DFT results

Al₂GaInN₄ in #111 by GW (G0W0@PBE) -> theoretical direct gap E_g,dir 2.846 eV